Q: What does LAK on r2SCAN geometries give for an O atom (bonded to 3 Ga; 2.57 Å from the defect) at an O vacancy holding one H (charge -1; as H on metal; the missing O was bonded to 2 In and 2 Ga; nearest metals In at 1.6 Å, In at 2.1 Å, Ga at 2.2 Å, Ga at 2.3 Å and Zn at 3.4 Å) in amorphous multicomponent oxide with In, Ga and Zn cations in a mole ratio of 2:3:1 (remark: such values missed their lab check; a learned potential made the glass; metals trap two of the electrons, and in HSE06 such forms are almost never as stable as charge +1)?
A: The C_Q (e²qQ/h) of ¹⁷O is 4.10 MHz.

Task: estimate the r2SCAN meta-GGA result for a Ga atom (bonded to 4 O; 3.09 Å from the defect) at an O vacancy (charge +2; the missing O was bonded to 3 Ga; nearest metals Ga at 2.2 Å, Ga at 2.5 Å, Ga at 2.6 Å, Ga at 3.1 Å and Zn at 3.1 Å) in amorphous Ga-Zn oxide (Ga:Zn = 5:1) (remark: not checked against measurements; a learned potential made the glass; without the cell's charged background, about 0.2 eV higher per unit of positive charge; with the core hole its sign may differ).
Answer: initial-state Ga 1s core-level binding energy shift relative to the Ga average in the defect-free film 0.14 eV and initial-state Ga 1s core-level shift (CLS) from the same atom's binding energy in the pristine structure 0.08 eV

Task: estimate the binary-encounter-Bethe (BEB) theory on G0W0 levels//ωB97X-D3(BJ) result for gaseous AlCl(OH)2 (name: chlorodihydroxoaluminium) (remark: not checked against measurements).
Answer: Maxwellian electron-impact ionization rate coefficient at T$_{e}$ = 2 eV 1.2e-16 m³/s, Maxwellian electron-impact ionization rate coefficient at T$_{e}$ = 3 eV 1.3e-15 m³/s, Maxwellian electron-impact ionization rate coefficient at T$_{e}$ = 5 eV 1e-14 m³/s and Maxwellian electron-impact ionization rate coefficient at T$_{e}$ = 10 eV 6e-14 m³/s

Q: What does ωB97X-D3(BJ) give for the transition state of the gas-phase protolysis Ir(acac)(cod) + H2O2 → Ir(OOH)(cod) + Hacac (singlet path; Hacac: acetylacetone (enol), acac: acetylacetonate, cod: 1,5-cyclooctadiene)?
A: The length of the forming H–O bond is 1.59 Å and the forming-bond H-O Mayer BO is 0.12.

Task: estimate the r2SCAN meta-GGA result for N on O's site near the interface of SiO2 on the polar faces of GaN (2.6 Å into the amorphous SiO2 from interface 2, the N face, (000-1), of GaN against SiO2, at a site bonded to 2 Si) (remark: one site in one model; the same calculation in HSE06 missed its lab check).
Answer: defect effective U parameter centered on charge state 0 1.09 eV

Q: What does LC-ωPBE-D3(BJ)/SMD//B3LYP-D4 give for the aqueous cleavage of the Si-O bond of Si(CH3)(OH)2-OSiH3 (a cluster model of a low-k organosilicate) by F⁻ (6 further explicit waters, etchant at 1 mol/L, associative path) (remark: this method missed its lab check)?
A: The ΔG of the reactant complex vs. separated reactants (25 °C) is 3.5 kJ mol⁻¹, the Gibbs free energy of the first transition state (Si-F bond formation) relative to the separated reactants at 25 °C is 41.6 kJ mol⁻¹, the Gibbs free energy of the intermediate (adduct) relative to the separated reactants at 25 °C is 41.8 kJ mol⁻¹, the ΔG$_{TS2}$ relative to the free reactants (Si-O breaking, T = 25 °C) is 65.8 kJ mol⁻¹ and the Gibbs free energy change from the separated reactants to the product complex at 25 °C is 27.6 kJ mol⁻¹.

Task: estimate the r2SCAN meta-GGA result for Se-doped wurtzite Zn$_{0.67}$Mg$_{0.33}$O (4.17% anion substitution) (fully relaxed Zn$_{32}$Mg$_{16}$O$_{46}$Se$_{2}$ supercell, one special quasi-random structure) (remark: not checked against measurements).
Answer: lattice constant a 3.278 Å and c-axis length 5.220 Å

Q: What does ωB97M-V/SMD//B3LYP-D4 give for the intermediate in the aqueous cleavage of the Si-O bond of Si(OH)3-OGe(OH)3 (a cluster model of SiGe's oxide) by two HF (3 further explicit waters, etchant at 1 mol/L, its parts already together, associative path; at this point: adduct)?
A: The WBI of the Si–O bond to the leaving group is 0.46, the central Si atomic charge (IAO) is 1.92 e, the partial charge on the leaving oxygen from intrinsic atomic orbital analysis is -0.90 e and the WBI of the newly formed Si–F bond is 0.50.

Q: What does rev-vdW-DF2 on r2SCAN+rVV10 geometries give for the reaction Si-O + CH3OH → Si-OCH3 + H-O of one molecule with one Si-O bond in HfSiO$_{4}$ in the amorphous state (one bond chosen as representative, 1.62 Å long, coordination 4 O at the attacked Si and 2 Si at the leaving O, angle at that O 133°) (remark: barely checked against measurements; a learned potential made the glass; probably about 0.2 eV too low, to judge by coupled cluster on molecules; the search is unsure in glasses with a metal)?
A: The saddle-point energy (isolated molecule + pristine glass taken as zero) is 1.88 eV and the ΔE‡ relative to the molecule's lowest minimum beside the bond is 0.64 eV.

Q: What does HISS give for W on Hf's site in HfO2 (Pca21) (net spin 1 μB at charge -5 and 0 μB at charge -6) (remark: one charge is never the lowest (negative U); the same atoms are lower as another defect; an unsure charge correction; such values missed their lab check)?
A: The reorganisation energy λ for q = -5, starting at the q = -6 equilibrium geometry is 1.23 eV, the Huang–Rhys factor S for relaxation in charge state -5 from the geometry of charge state -6 is 59, the effective phonon frequency ħΩ for charge state -5 in the -5/-6 configuration coordinate diagram is 17 meV, the reorganisation energy λ for q = -6, starting at the q = -5 equilibrium geometry is 1.22 eV, the Huang–Rhys factor S for relaxation in charge state -6 from the geometry of charge state -5 is 44 and the effective phonon frequency ħΩ for charge state -6 in the -5/-6 configuration coordinate diagram is 23 meV.

Task: estimate the r2SCAN meta-GGA result for Bi migration by the vacancy mechanism in HfB2 (P6/mmm) (on Hf's site, paired with a vacancy of Hf).
Answer: bismuth Bader net charge in the minimum-energy state 0.94 e, magnetic moment of Bi in the lowest-energy state 0 μ_B, defect relaxation volume in the ground state 6.2 Å^3, closest Bi-B contact in the lowest-energy structure 2.45 Å and closest Bi-Hf contact in the lowest-energy structure 3.00 Å

Q: What does HSE06 hybrid DFT give for H at an interstitial site in amorphous In-Si oxide (In:Si = 14:1 at. ratio) (S4 (152-atom structural model)) (remark: a learned potential made the glass; the activation energy is too high, to judge by measurements on In-Ga-Zn oxides)?
A: The long-range migration enthalpy E$_{m}$ from the ground-state site, q = +1 is 1.09 eV.

Q: What does r2SCAN + T-matrix and Boltzmann transport give for Zn on Si's site in β-Si3N4 (P63/m) (neutral, 2 unpaired electrons, 1e20 defects/cm³) (remark: this method missed its lab check; leaves out scattering by the defect's spin or reorientation; this method makes the pure crystal's conductivity far too high; the force constants are rough; sensitive to a small gap between the defect's levels)?
A: The average mass-only phonon-defect scattering rate at 2 THz is 0.25 ns⁻¹, the average mass-only phonon-defect scattering rate at 3 THz is 2.0 ns⁻¹, the average mass-only phonon-defect scattering rate at 4 THz is 5.9 ns⁻¹, the average mass-only phonon-defect scattering rate at 6 THz is 58 ns⁻¹, the average mass-only phonon-defect scattering rate at 8 THz is 65 ns⁻¹ and the average mass-only phonon-defect scattering rate at 12 THz is 45 ns⁻¹.

Q: What does r2SCAN meta-GGA give for an oxygen interstitial defect ($\mathrm{O_{i}}$) in YAl$_{3}$N$_{4}$ (#8) (atomically ordered alloy)?
A: The nearest-neighbour distance d$_{NN}$ of O (neighbour: Al), charge +2 is 1.73 Å.

Task: estimate the HSE06-D3(BJ) on r2SCAN+rVV10 geometries result for one C atom interacting with a free-standing 1H-WS$_{2}$ monolayer containing one V_S on its top face (remark: barely checked against measurements).
Answer: deepest-site energy with respect to the adsorbed atom on the undefected layer -5.45 eV

Task: estimate the HISS result for a regular Al-O bond near the interface of Al$_{2}$O$_{3}$ on As-terminated In$_{0.5}$Ga$_{0.5}$As(001) (1.7 Å into the amorphous Al2O3 from interface 1, the upper As-terminated (001) face of In0.5Ga0.5As against Al2O3, total charge 0, reaction: Al-O + H2 → Al-H + H-O) (remark: one path at one site in one model; may include a change elsewhere in the stack; not checked against measurements).
Answer: initial-state energy, E$_{IS}$, with the lone neutral site and H$_{2}$ in the gas phase as the energy zero 0.70 eV, E$_{TS}$ − E(site⁰) − E(H$_{2}$, gas) 1.82 eV and ΔE$_{FS}$ vs. neutral site + H$_{2}$(g) 0.00 eV

Q: What does PBEsol on HSE06 geometries give for the scandium-vacancy pair ($\mathrm{Sc_{Ga}}$–$\mathrm{V_{Ga}}$) in wurtzite gallium(III) nitride (charge -1, spin 1, about Cs symmetry, nucleus: Ga with 4 N at 1.92 to 1.94 Å, 1.93 Å from the atom with the most spin, mean of 2 alike) (remark: the isotropic part lacks core polarization)?
A: The ⁶⁹Ga isotropic hyperfine coupling is -39.7 MHz and the dipolar hyperfine coupling T(⁶⁹Ga) (A∥ = A$_{iso}$ + 2T) is 1.61 MHz.

Q: What does r2SCAN+rVV10 give for the nonpolar orthorhombic Pbcn polymorph of HfO$_{2}$ at cation fractions of 6.25% La and 6.25% Nb (film constrained in plane to the (001) net of the polar phase, biaxially strained by -2%, own lowest-energy orientation, alloy modeled by one Hf$_{28}$La$_{2}$Nb$_{2}$O$_{64}$ SQS) (remark: not checked against measurements)?
A: The energy above the polar Pca2_1 film is 12.3 meV per formula unit.

Q: What does HSE06 hybrid DFT give for the zirconium-vacancy pair ($\mathrm{Zr_{Ga}}$–$\mathrm{V_{Ga}}$) in monoclinic gallium(III) oxide (lowest-energy structure taken separately for each charge) (remark: the supercell may bias an open shell's anisotropy; not checked against measurements)?
A: The lowest eigenvalue of the elastic dipole tensor in charge state 0 (positive for lattice expansion) is 1.3 eV, the P$_{2}$ (q = 0), elastic dipole tensor eigenvalue with P$_{1}$ ≤ P$_{2}$ ≤ P$_{3}$ (positive for expansion) is 3.6 eV and the highest principal component of the elastic dipole tensor, P$_{max}$ (charge state 0, positive for expansion of the host) is 11.6 eV.

Task: estimate the HSE06 hybrid DFT result for a regular Zn atom (as a self-trapping site) near the interface of amorphous HfO2 on amorphous InGaZn4O7 (layer: amorphous InGaZn$_{4}$O$_{7}$, distance from interface 1: 6.8 Å, bonded atoms: 4 O) (remark: one site in one model).
Answer: integrated spin density in charge state 0 0.00 μ_B

Task: estimate the r2SCAN meta-GGA result for the bismuth-tellurium pair ($\mathrm{Bi_{Si}}$–$\mathrm{Te_{Si}}$) in c-silicon (lowest-energy structure taken separately for each charge).
Answer: P$_{min}$ (q = +1, E$_{F}$ at VBM), lowest principal value of the elastic dipole tensor P$_{ij}$ (P > 0 for expansion) 14.8 eV, middle eigenvalue of the elastic dipole tensor, charge state +1, E$_{F}$ at the valence band maximum (positive for lattice expansion) 14.8 eV and largest principal elastic dipole component, q = +1, Fermi level referenced to and set at the VBM (positive sign for lattice dilation) 19.9 eV

Task: estimate the HSE06 hybrid DFT result for the hafnium-sulfur pair ($\mathrm{Hf_{Al}}$–$\mathrm{S_{N}}$) in wurtzite aluminum nitride (lowest-energy structure taken separately for each charge) (remark: the pair may not be bound; not checked against measurements).
Answer: P$_{min}$ (q = +2, E$_{F}$ at VBM), lowest principal value of the elastic dipole tensor P$_{ij}$ (P > 0 for expansion) 25.1 eV, middle eigenvalue of the elastic dipole tensor, charge state +2, E$_{F}$ at the valence band maximum (positive for lattice expansion) 25.1 eV and largest principal elastic dipole component, q = +2, Fermi level referenced to and set at the VBM (positive sign for lattice dilation) 30.1 eV

Task: estimate the optB88-vdW//rev-vdW-DF2 result for the reaction NH$_{3}$* + F* → NH$_{2}$* + HF* on Rh(111) precovered with 11.9 F per nm² (A = 1.01 nm²) (remark: not checked against measurements; an adsorbed state may be short-lived; the layer rearranges into a higher form than its reference, and a lower one may exist).
Answer: surface reaction energy ΔE, each adsorbate in its own cell -0.08 eV

Task: estimate the harmonic transition-state theory on RPBE//rev-vdW-DF2 result for the reaction Si2H6* → SiH3SiH2* + H* on Si-terminated PtSi(011) (axes b < a < c) precovered with 6.3 Cl per nm² (1.58 nm² cell) (remark: the surface itself rearranges).
Answer: log10 of the reverse rate constant in s⁻¹ at 300 °C, per site at unit coverages 10.9

Task: estimate the PBEsol ΔSCF on r2SCAN+rVV10 geometries result for a surface Co atom (bonded to 9 Co, and to Cl of the adsorbate; 0.1 Å above the adsorbate-free surface's top heavy atom; one of 2 alike) beside the adsorbed product of the step BCl3 → BCl2* + Cl* on adsorbate-free Co(0001) (adsorption density 1.19 nm⁻²) (remark: its lab check passed, but had no case like this; the product may have lower forms; about the mean of a spin-split line).
Answer: Co 2p3/2 binding energy shift relative to the substrate peak -0.19 eV

Task: estimate the DD-r2SCAN result for the fluorine-yttrium pair ($\mathrm{F_{O}}$–$\mathrm{Y_{Zr}}$) in monoclinic zirconium dioxide (#14) (lowest-energy structure taken separately for each charge) (remark: the supercell may bias an open shell's anisotropy; unreliable, as a carrier is only weakly bound; not checked against measurements).
Answer: dΔE_f/dε for (001) in-plane biaxial strain (positive in tension), q = -1, ε$_{F}$ = 0 at the VBM -139 meV/% and dE^f/dε under [100] uniaxial tension, charge state -1, E$_{F}$ = E$_{V}$ -106 meV/%

Q: What does PBEsol on r2SCAN geometries give for iron diffusing by the vacancy mechanism in ScAl (#221) (Sc-site substitutional–vacancy pair, vacancy also on the Sc site) (remark: the same calculation in r2SCAN missed its lab check; may not be converged with the cell's size)?
A: The E$_{a}$ for diffusion at constant c$_{v}$ is 1.26 eV.

Task: estimate the r2SCAN with half a core hole result for an O atom (neighbours In at 2.00 Å (which has 5 O), In at 2.07 Å (5 O), In at 2.12 Å (5 O)) in In$_{2}$O$_{3}$ in the amorphous state (defect-free, melt-quenched sample 5, broadened by 1 eV, energy scale aligned to the experimental peak of ZnO) (remark: not checked against measurements; a learned potential made the glass).
Answer: O K-edge XAS peak cross-section (1st of 4 peaks) 1.25 Mb, O K-edge absorption cross section at the 2nd of 4 peaks 0.62 Mb, maximum cross-section of the 3rd of 4 peaks in the O K-edge absorption spectrum 0.94 Mb and O K-edge NEXAFS peak height (absolute cross section, 4th of 4 peaks) 0.47 Mb

Q: What does HISS give for gallium-site gold ($\mathrm{Au_{Ga}}$) in zinc-blende gallium(III) arsenide (spin state with total moment 2 μB for defect charge 0 and 1 μB for defect charge -1) (remark: the spin is unsure; this method missed its lab check)?
A: The (0/-1) level relative to the valence band maximum is 0.49 eV and the (0/-1) level's depth below the conduction band minimum is 1.23 eV.
Measurements on GaAs (F-43m) find a defect level above the valence band of 0.397 eV (for Au, acceptor, substitutional, DLTS) and a defect level above the valence band of 0.4 eV (for Au, acceptor, Hall effect).

Q: What does HSE06 on r2SCAN geometries give for a Zn atom (bonded to 3 O; to 4 O without the defect; 1.78 Å from the defect) at an O vacancy (charge 0; the missing O was bonded to 1 Ga and 3 Zn; nearest metals Zn at 1.6 Å, Ga at 1.6 Å, Zn at 1.8 Å, Ga at 3.0 Å and Zn at 3.0 Å) in amorphous Ga-Zn-O with Ga:Zn = 1:1 (remark: such values missed their lab check; a learned potential made the glass)?
A: The ⁶⁷Zn quadrupole coupling constant (C_Q) is 27.0 MHz.

Task: estimate the r2SCAN+rVV10//rev-vdW-DF2 result for Ir(acac)(CO)$_{2}$(ads) → Ir(acac)(CO)(ads) + CO(ads) on Ir(211) at a precoverage of 2.2 Si nm⁻² (1.82 nm² cell, acac: acetylacetonate) (remark: the same calculation in rev-vdW-DF2 missed its lab check on clean surfaces' barriers; it binds differently on the clean surface).
Answer: ΔE$_{TS}$ relative to the clean surface (gas-phase reference for both) 1.12 eV

Task: estimate the HSE06 ΔSCF on r2SCAN+rVV10 geometries result for an O atom (in O4Ru; bonded to Ru, and to 2 Ge of the surface) of reacted RuO4 (inserted into a surface bond) on Cl-covered Ge(100)-p(2×1) with all dimers doubly occupied (one Cl per dimer Ge) (adsorption density 0.78 nm⁻²) (remark: its lab check passed, but had no case like this; other products may be lower).
Answer: O 1s core-level binding energy (CLBE, from the surface's pre-adsorption vacuum level, aligned to one measured peak) 537.06 eV